Calculated properties

- discandium trisulfide (Sc2S3) (Fddd), point defect Ga_Sc (site 2 of 2), site fraction 1/16: SevenNet-l3i5 (machine-learned potential) substitution energy 4.04 eV
- Bi2NiF8, neutral point defect V_F (next to 1 Ni) in a sheet, 33 atoms/cell: BEEF-vdW total spin magnetic moment of the cell 5 μB, highest spin magnetic moment among all atomic sites 1.646 μB
- SnPb4Se4Te (11-20) (R-3m), thickness t = 8.7 Å: DFT-r2SCAN ionization potential (IP) 4.66 eV
- ordered Mg0.5Cd0.25Hg0.25Te0.5Se0.5 (P1): WC conduction-band effective mass 0.11 m_0
- BiPbO2F (100) (P21/m), thickness t = 12.3 Å: DFT-r2SCAN CBM depth below vacuum 2.40 eV
- tetragonal IrV: DFT-HSE06 DOS within ~0.4 eV of E_F 0.765 states/eV per atom
- ordered W1.5Mo0.5CuAl5 (P4/mmm), point defect Ge_Al (next to 6 Al, 2 Cu, 1 Mo and 3 W), site fraction 1/20: DFT-r2SCAN DOS within ~0.4 eV of E_F 0.191 states/eV per atom
- Sn2FeBa3O9 (P-3m1), neutral point defect V_Ba (site 1 of 2), 30-atom supercell, referenced to the pure elements: DFT-PBEsol formation enthalpy 8.24 eV
- CaZnPH (P63mc), (11-20) surface, 6.0 Å film: DFT-HSE06 vertical distance between the film's topmost and bottommost nuclei 4.254 Å, smallest interatomic separation 1.654 Å
- GaInNAs (Pmm2), neutral point defect V_Ga, 32-atom supercell, referenced to the pure elements: r²SCAN+SOC (remark: doubtful: it includes the strain energy of another functional's geometry) formation enthalpy 1.71 eV
- Ga2Y2Mg (100) (P4/mbm), thickness t = 3.7 Å: HISS+SOC (remark: doubtful: it includes the strain energy of another functional's geometry) surface energy per unit area 1.42 J m⁻²
- BiPd2 (P-62m): optB88-vdW DOS within ~0.4 eV of E_F 0.488 states/eV per atom
- ordered InTe0.5Se0.5 (P-3m1), ultrathin sheet, 1-layer: HSEsol theoretical band gap 1.83 eV
- tetragonal cesium strontium chloride (100), thickness t = 15.5 Å: DFT-HSE06 theoretical minimum vertical band gap 5.978 eV
- Fe3Co2Ni7 (C2), (001) surface, 12.1 Å film: DFT-r2SCAN DOS within ~0.2 eV of E_F 0.691 states/eV per atom, highest spin magnetic moment among all atomic sites 3.124 μB
- AgMgCl3 (010) (P21/m), thickness t = 13.0 Å: DFT-r2SCAN ionization potential (IP) 6.73 eV
- FeBaS2O8 (P-3), neutral point defect V_S, 36-atom supercell, referenced to the pure elements: SOGGA11 (remark: doubtful: it includes the strain energy of another functional's geometry) formation enthalpy 6.62 eV
- CuRb4Si2O7 (P-1), neutral point defect V_Rb (11-fold site), 28 atoms/cell: HLE16 total spin magnetic moment of the cell 1.001 μB, highest spin magnetic moment among all atomic sites 0.221 μB
- trichromium silicide (Cr3Si) (Pm-3n), point defect Na_Cr, site fraction 1/24: r²SCAN+rVV10 (remark: doubtful) DOS within ~0.4 eV of E_F 0.640 states/eV per atom, spin polarization near E_F 3.49 %, total spin magnetic moment of the cell 1.202 μB, highest spin magnetic moment among all atomic sites 1.671 μB
- Mo5Ti3 (C2/m): vdW-DF3-opt1 DOS within ~0.2 eV of E_F 1.071 states/eV per atom
- Ni2PtFe3 (110) (P4/mmm), thickness t = 7.3 Å: DFT-PBEsol theoretical band gap 0.00 eV
- HfNiAs2 (P4/nmm): r²SCAN-L (remark: doubtful: it includes the strain energy of another functional's geometry) E_form -0.61 eV/atom
- Pd5PtGeSi2 (010) (Amm2), thickness t = 11.2 Å: HSE12s theoretical band gap 0.00 eV
- IrRu2Si3 (101) (P4/mmm), thickness t = 11.2 Å: DFT-PBEsol surface energy per unit area 2.03 J m⁻²